r2SCAN+rVV10 gives a Pca2_1 Hf$_{0.5}$Zr$_{0.5}$O$_2$ (100) slab in vacuum (6 cation layers) (polar axis c, Hf and Zr in alternate planes, 1×2 cell, bare, doped with 2 Nd for Hf and 1 O vacancy per 51 Å² cell, dopants in the middle layers) (remark: not checked against measurements; the doped film is only metastable; its sign can depend on which middle layer the dopants took) a change on doping in the vacuum-level step (face with the higher vacuum level before doping minus face with the lower vacuum level before doping) of -0.53 eV.

r2SCAN predicts that an In atom (bonded to 6 O; 3.79 Å from the defect) at interstitial H (charge +1; as a hydroxyl; nearest metals Ga at 2.5 Å, In at 2.6 Å, In at 2.7 Å, In at 2.8 Å and In at 2.8 Å) in amorphous phase of In-Ga-Zn-O with 3:2:1 cation stoichiometry (remark: not checked against measurements; a learned potential made the glass; without the cell's charged background, about 0.2 eV higher per unit of positive charge; with the core hole its sign may differ) has an initial-state In 1s binding-energy shift (relative to its element's mean in the defect-free film) of 0.08 eV and an initial-state In 1s binding-energy shift (relative to the same atom without the defect) of 0.07 eV.

RPBE//rev-vdW-DF2 gives adsorbed HCOOH splitting into adsorbed HCO and OH on Ir(211) predosed with 1.6 (Cp) per nm² (1.82 nm² cell) an activation barrier from the adsorbed reactant of 0.63 eV and a reverse activation barrier from the separately adsorbed products of 1.39 eV.

BEEF-vdW on rev-vdW-DF2 geometries gives an ordered monolayer of the thiol C12H26S (R-SH → RS* + ½ H2, R = dodecyl) on clean NiAl(110) (3.46 molecules per nm², 2 per cell) (remark: not checked against measurements) a reaction energy per molecule (from the uncoated surface and the gas, negative if favourable) of -1.50 eV and a work function of the uncoated surface of 4.91 eV.

harmonic transition-state theory on RPBE//rev-vdW-DF2 gives the SiHCl$_3$* → SiHCl$_2$* + Cl* step on Si-terminated t-WSi$_2$(112) at a N(CH$_3$)$_2$ precoverage of 4.0 nm⁻² (1.24 nm² cell) (remark: the barrier may be too low, as DFT didn't follow the whole path) a log10 of the backward rate constant in s⁻¹ (300 °C, per site at unit coverages) of 8.1 and a log10 of the reaction probability per collision from the gas (300 °C, if the layer doesn't block it) of -16.1.

r2SCAN+rVV10 predicts that a gain peak (mostly the C-H stretch of CH3 bonded to Al and Hf; the higher in wavenumber of 2 such) in the infrared difference spectrum (after less before, reacting groups only, field normal to the surface, 20 cm-1 line width) of the step O-H* + AlMe3 → O-AlMe2* + CH4 on hydroxylated ($\bar{1}$11)-oriented monoclinic HfO$_2$ surface with 2.3 × 10¹⁴ terminal and 2.3 × 10¹⁴ bridging OH per cm² (1.3 nm² cell) (remark: not checked against measurements; the product may have lower forms) has an infrared intensity gained (per cell, as that of one line of the same height) of 16 km/mol.

r2SCAN gives an O vacancy with added NH near the interface of HfO2 on Si(001) (0.3 Å into the amorphous HfO2 from interface 1, the upper (001) face of Si against HfO2) (remark: one site in one model; shallow levels aren't counted; the passivant doesn't stay bonded at the defect; includes a wider rearrangement of the stack; its depth differs with its charge) a stable charge with the Fermi level at the VBM of Si of 2 e and a stable charge with the Fermi level at the CBM of Si of 0.00 e.

ωB97M-V//ωB97X-D3(BJ) predicts that the gas-phase dissociation VCp(OH)⁺ → VCp + OH⁺ (remark: not checked against measurements) has a dissociation energy at 0 K of 11.54 eV.

optB88-vdW//rev-vdW-DF2 gives the reaction Si2H6* → 2 SiH3* on Ni/Si-terminated NiSi(111) precovered with 1.9 (Cp) per nm² (1.54 nm² cell) (remark: the same calculation in rev-vdW-DF2 missed its lab check on clean surfaces' barriers; only an estimate, as no saddle converged) an activation barrier from the adsorbed reactant of 0.66 eV, a reverse activation barrier from the separately adsorbed products of 2.17 eV and an energy of the transition state relative to the gas-phase reactant of 0.08 eV.

r2SCAN+rVV10//rev-vdW-DF2 gives HCOOH(ads) → COOH(ads) + H(ads) on Mo(110) at a (CH$_3$)$_3$CN precoverage of 1.7 nm⁻² (1.75 nm² cell) (remark: the same calculation in rev-vdW-DF2 missed its lab check on clean surfaces' barriers; any barrier to entering the layer is left out) an energy of the transition state relative to the gas-phase reactant of -1.64 eV.

ωB97M-V/SMD//B3LYP-D4 gives H$_2$O$_2$-mediated Sc–O bond scission in the Sc$_2$O$_3$ model cluster ScCl$_2$(H$_2$O)-OSc(OH)$_2$(H$_2$O) in water without cleavage of the etchant's O–O bond (3 further explicit waters, etchant at 1 mol/L, a path on which the metal first binds the new group) (remark: this method missed its lab check; includes the metal's uptake of water; the metal may hold too few waters; forms with a further bridge, which can be much lower, were left out) an electronic energy of the product complex relative to the separated reactants of -154.6 kJ/mol.

DD-r2SCAN gives a substitutional C impurity at the Si site complexed with a substitutional Hf impurity at the Si site in β-trisilicon tetranitride (in its lowest form at each charge) (remark: not checked against measurements) a relaxation volume (charge +1, Fermi level at the valence band top) of 6.8 Å³ and a relaxation volume (charge +1, Fermi level at the conduction band bottom) of 9.1 Å³.

rev-vdW-DF2 gives splitting of CHCHCCHCHC* into co-products CHCCHCHC* and CH* on the (111) face of platinum a C-C distance in the transition state (breaking bond) of 1.96 Å, a magnitude of the transition state's imaginary frequency (rigid slab) of 428 cm-1, a net Bader charge on the adsorbate in the transition state of -0.30 e and a zero-point correction to the forward barrier of -0.08 eV.

ωB97M-V//r2SCAN+rVV10 predicts that the reaction Sn* + 4 F* + 4 SiH4(g) → Sn vacancy + SnH4(g) + 4 SiH3F(g) at a top Sn atom (originally bonded to 6 F) on SnF$_4$ (001) (1.65 nm² cell) (remark: r2SCAN+rVV10 missed its lab check on which materials etch) has an overall reaction energy per atom removed of 0.97 eV.

RPBE//rev-vdW-DF2 gives the reaction Hf(MeCp)2(NH2)* → Hf(MeCp)2(NH)* + H* on Hf/N-terminated HfN(100) an activation barrier from the adsorbed reactant of 1.37 eV.

HSE06 gives a substitutional Mg impurity at the Ga site complexed with a substitutional Mn impurity at the Ga site in wurtzite gallium mononitride (charge -1, spin 2, about Cs symmetry, nucleus: Ga with 4 N at 1.92 to 1.96 Å, 3.21 Å from the atom with the most spin, mean of 2 alike) (remark: the isotropic part lacks core polarization) a principal ⁶⁹Ga hyperfine value (smallest in size) of 9.26 MHz, a principal ⁶⁹Ga hyperfine value (middle in size) of 10.1 MHz and a principal ⁶⁹Ga hyperfine value (largest in size) of 11.9 MHz.

PBEsol predicts that Pd (palladium) (space group No. 225) (in tension along [100], other stresses relaxed) has a true tensile stress (at 1% tensile strain) of 0.90 GPa, a true tensile stress (at 2.5% tensile strain) of 2.33 GPa and a true tensile stress (at 5% tensile strain) of 4.78 GPa.

transition-state theory on r2SCAN+rVV10 predicts that the reaction SiH(NMe2)3 → SiH(NMe2)2* + NMe2* (dissociative adsorption) on bare Ge(100) surface with buckled (asymmetric) dimers ordered p(2×2) (1.28 nm² cell) (remark: this method missed its lab check on barriers; a higher saddle may lie on the way) has a log10 of the rate constant of crossing the barrier in s⁻¹ (from the adsorbed state, 100 °C) of -0.3, a log10 of the rate constant of crossing the barrier in s⁻¹ (from the adsorbed state, 200 °C) of 2.5, a log10 of the rate constant of crossing the barrier in s⁻¹ (from the adsorbed state, 300 °C) of 4.3 and a log10 of the rate constant of crossing the barrier in s⁻¹ (from the adsorbed state, 400 °C) of 5.5.

r2SCAN+rVV10//rev-vdW-DF2 predicts that HCOO adsorbed on the (111) face of rhodium already covered with 1.3 cyclopentadienyl ligands per square nanometer (1.57 nm² cell) (remark: the same calculation in rev-vdW-DF2 missed its lab check on clean surfaces; the slab's lower magnetic state isn't used) has a formation energy (against H2O(g), CH4(g) and H2(g)) of 1.05 eV.

r2SCAN on HSE06 geometries predicts that Cr on Si's site in zinc-blende SiGe (space group F-43m) (an ordered alloy, charge -1, spin 3/2, about C3v symmetry, nucleus: Cr with 4 Ge at 2.45 to 2.46 Å, part of the defect and with the most spin) (remark: may be spin-contaminated) has a net spin on the atom (in its Voronoi cell) of 3.468 electrons.

r2SCAN on PBEsol geometries gives Cu$_2$Al$_3$ (amorphous) (melt-quenched) (remark: a learned potential made the glass) a rough share of the projected density of states at the Fermi level (on Cu) of 64 % and a rough share of the projected density of states at the Fermi level (on Al) of 36 %.

LAK on r2SCAN geometries predicts that an O atom (bonded to 1 Ga and 2 Zn; 3.42 Å from the defect) at an O vacancy with one H 3.9 Å away (charge -1; as H on metal; the missing O was bonded to 3 Ga; the metals nearest to the vacant site are Ga at 1.3 Å, Ga at 1.5 Å, Zn at 1.8 Å, Zn at 3.2 Å and Zn at 3.3 Å) in amorphous Ga-Zn mixed oxide with a molar Ga-to-Zn ratio of 1:1 (remark: such values missed their lab check; a learned potential made the glass; metals trap two of the electrons) has a quadrupole coupling C_Q of ¹⁷O of 3.54 MHz.

r2SCAN predicts that C_i at a pure-edge threading dislocation with b = 1/3⟨11-20⟩ in SiC (carborundum) (space group No. 186) (4H polytype, Burgers vector 1/3⟨11-20⟩, line along [0001], glide plane (1-100), lowest core structure found, one defect per 10.1 Å of line) (remark: this method missed its lab check in Si; may not be converged with the cell's size; a better reconstructed core would probably bind less; may include the metastable core's own relaxation) has a binding energy to the dislocation (positive if they attract, Fermi level 0.69 eV above the valence band) of 8.01 eV and a binding energy to the dislocation (positive if they attract, Fermi level 1.38 eV above the valence band) of 8.37 eV.

r2SCAN+rVV10 on r2SCAN geometries gives the recoil ejection of Ga(OH2) from the surface of initially bare amorphous InGaZnO4, then modified (added HCl: 12.0 per nm²) (kick along the outward normal to the group Ga(OH2) as a whole, which has 4 Ga-O bonds to the surface and whose Ga lies 6.90 Å below the highest atom, 1.16 nm² cell at 0 K) (remark: not checked against measurements; a learned potential made the glass) a frozen-atom removal energy (to take neutral Ga(OH2) far away with every atom frozen) of 14.76 eV.

PBEsol predicts that Co (cobalt metal) (space group No. 194) (under a constant hydrostatic pressure of 4 GPa, in tension along [0001], other stresses relaxed, stress and strain counted from the hydrostatic state) (remark: not checked against measurements; in PBEsol an instability sets in before the peak) has an ideal tensile strength (first peak of the true stress) of 44.5 GPa and an engineering tensile strain at the peak stress of 27.5 %.

DD-r2SCAN gives a substitutional Li impurity at the Be site complexed with a substitutional Li impurity at the Be site in bromellite (beryllium monoxide) (in its lowest form at each charge) (remark: not checked against measurements) a lowest principal value of the elastic dipole (positive if it expands the crystal) (charge +1, Fermi level at the valence band top) of 4.5 eV, a middle principal value of the elastic dipole (positive if it expands the crystal) (charge +1, Fermi level at the valence band top) of 22.5 eV and a highest principal value of the elastic dipole (positive if it expands the crystal) (charge +1, Fermi level at the valence band top) of 26.6 eV.

r2SCAN gives Zn and Hf co-doped wurtzite AlN (16.7% and 16.7% of cation sites, respectively) ((0001) film at 0% biaxial strain, one quasi-random Al32Zn8Hf8N48 cell, uniform polarization reversal through the layered hexagonal structure) (remark: not checked against measurements) a switching barrier of 322.2 meV per formula unit, an energy of the reversed state relative to the start, with the dopants left in place of -7.9 meV per formula unit and a spontaneous polarization (half the charge switched along c) of 120.6 μC/cm².

rev-vdW-DF2 predicts that the reaction HCHO* → HCO* + H* on Ru(0001) precovered with 1.9 (EtCp) per nm² (1.59 nm² cell) (remark: not checked against measurements; an adsorbed state may be short-lived) has a reaction energy (each species adsorbed separately) of -0.29 eV.

r2SCAN gives Ba:HfO$_2$ in the antipolar Pbca phase, 6.25 cation% Ba, with compensating V_O on 3.12% of O sites (clamped to the polar phase's (001) plane at +2% biaxial strain, in its own lowest orientation, one quasi-random Hf30Ba2O62 cell) (remark: not checked against measurements) a shortest edge of the pseudocubic cell of 4.959 Å, a middle edge of the pseudocubic cell of 5.130 Å and a longest edge of the pseudocubic cell of 5.401 Å.

r2SCAN ΔSCF gives C on N's site next to Mg on B's site in BN (space group F-43m) (charge 0, atom: Mg with 3 N at 1.83 Å and 1 C at 1.91 Å, part of the defect) (remark: such values missed their lab check, which had only other elements; the frozen core may make Mg's shifts 10 to 20% too large) an initial-state part of the Mg 2p shift (relative to Mg on B's site at charge -1) of 1.80 eV.

PBEsol ΔSCF on r2SCAN+rVV10 geometries predicts that a surface N atom (bonded to 2 H and Al, and to Al of the adsorbate; donating 2 H bonds to N; 0.2 Å above the adsorbate-free surface's top heavy atom) beside intact adsorbed AlMe2Cl on AlN(10$\bar{1}$0) with coadsorbed NH$_2$ and H, one on each first-layer Al and N atom, respectively (coverage 1.08 per nm²) (remark: its lab check passed, but had no case like this) has a core-level N 1s binding energy (from the vacuum level of the adsorbate-free surface, calibrated to one measured line) of 402.59 eV and a core-level N 1s binding-energy shift (relative to the substrate's own line) of 1.65 eV.

HSE06-D3(BJ)//r2SCAN+rVV10 predicts that the reaction Zr* + CO(g) → Zr(CO)* at the added Zr atom (originally bonded to 6 F) on β-ZrF4(100) with one added ZrF4 unit (1.54 nm² cell) (remark: not checked against measurements) has a reaction energy of the ligand's uptake of -0.48 eV.